CoFe (space group P4/mmm), on the lattice of CoPt by DFT-PBE => density of states within about 0.2 eV of the Fermi level 1.255 states/eV per atom, mean Fermi velocity 2.933 10⁵ m/s, spin polarisation near the Fermi level -74.48 %, largest spin moment on one atom 2.805 μB [experiment: unstrained CoFe (Pm-3m): ordered moment 2.9 μB (for Fe)]
rock-salt TiC (space group Fm-3m) by DFT-PBEsol => density of states within about 0.2 eV of the Fermi level 0.151 states/eV per atom, mean Fermi velocity 5.561 10⁵ m/s, shear modulus (Hill average) 190.6 GPa, Young's modulus (Hill average) 461.9 GPa, elastic constant C11 557.2 GPa, elastic constant C12 121.6 GPa [experiment: shear modulus 178 GPa (ceramic, 96% dense, pulse-echo ultrasonic), Young's modulus 451 GPa (NaCl type, 298 K), C11 513 GPa (halite, single crystal), C12 110 GPa (single crystal)]
PbCuAg$_{2}$ (space group Pmn2$_{1}$, orthorhombic), using the Ag$_{2}$CuSn cell parameters by DFT-r2SCAN => density of states within about 0.2 eV of the Fermi level 0.256 states/eV per atom
PtSrSb (space group P-6m2, hexagonal) by DFT-PBE => density of states within about 0.2 eV of the Fermi level 0.507 states/eV per atom, mean Fermi velocity 5.980 10⁵ m/s